α-Ga2O3 (R-3c) with Zr/(Zr+Ga) = 6.25% (2.6×10²¹ cm⁻³) (periodic array of neutral dopants, at the undoped r2SCAN lattice, site symmetry 3) was studied in r²SCAN (remark: not checked against measurements), where its average Zr nearest-neighbor distance equals 2.078 angstrom, its shortest nearest-neighbour bond length at the zirconium atom equals 1.998 angstrom, its longest bond length around Zr equals 2.158 angstrom, its displacement of the Zr atom from its ideal lattice site equals 0.06 angstrom and its average bond length of the replaced host atom before doping equals 1.999 angstrom.